Computed values

TASK run on monoclinic Ba₂Sr₂AsSbCl₂ (P2/m, monoclinic) (remark: doubtful) finished: hole eff. mass (directional harmonic avg.) = 0.949 m0
r2SCAN run on CsAlC2O6 (R-3) (remark: doubtful) finished: hole eff. mass (directional harmonic avg.) = 4.226 m0
LAK run on monoclinic PbGe₂F₆ (C2/m, monoclinic) finished: hole eff. mass (directional harmonic avg.) = 1.437 m0
SCAN+rVV10 run on trigonal CaAg₂Te₂ (P-3m1, trigonal) finished: hole eff. mass (directional harmonic avg.) = 0.262 m0
r2SCAN+rVV10+SOC run on monoclinic Rb₂NaTlI₄ (P2/m, monoclinic) finished: hole eff. mass (directional harmonic avg.) = 1.087 m0
r2SCAN run on trigonal RbLiPdF₆ (P312, trigonal) (remark: doubtful) finished: hole eff. mass (directional harmonic avg.) = 6.797 m0
vdW-DF2 run on tetragonal KGaSiS₄ (I-4, tetragonal) finished: hole eff. mass (directional harmonic avg.) = 1.945 m0, Voigt–Reuss–Hill shear modulus = 14.90 GPa, polycrystalline Young's modulus (Hill) = 37.50 GPa, elastic constant C11 = 51.35 GPa, elastic constant C12 = 16.29 GPa
PBEsol run on tetragonal Rb₂InBr₅ (P4/mmm, tetragonal) (remark: doubtful) finished: hole eff. mass (directional harmonic avg.) = 1.070 m0